DFT results

With r2SCAN+rVV10, we obtain for CoSi2Bi (P-3) a total magnetic moment per atom of 0.00 μ_B/atom.

Calculations on ZnNbN (Cm) with DFT-r2SCAN yield a total magnetic moment per atom of 0.00 μ_B/atom.

With DFT-r2SCAN, we obtain for K4CuSb3 (I212121) a total magnetic moment per atom of 0.00 μ_B/atom.

With DFT-r2SCAN, we obtain for Mn2SiO4 (Fddd) a total magnetic moment per atom of 0.00 μ_B/atom.

With DFT-r2SCAN, we obtain for Sr2InF7 (Pnma) a total magnetic moment per atom of 0.00 μ_B/atom.

With DFT-HSE06, we obtain for BaMn3FeF11 (R3c) a total magnetic moment per atom of 0.62 μ_B/atom.

Calculations on Ga5Ge2 (Aea2) with DFT-r2SCAN yield a total magnetic moment per atom of 0.00 μ_B/atom.

With DFT-r2SCAN, we obtain for Ga2Ge (P4/mmm) a total magnetic moment per atom of 0.00 μ_B/atom.